DFT (LDA) gives Al3Co2Ni (C2/m) (remark: without LO-TO splitting) a top optical phonon of 418 cm⁻¹.